According to DFT (r2SCAN), the lanthanum vanadium oxide LaVO₄ (Cmcm) has a formation energy of -3.25 eV per atom.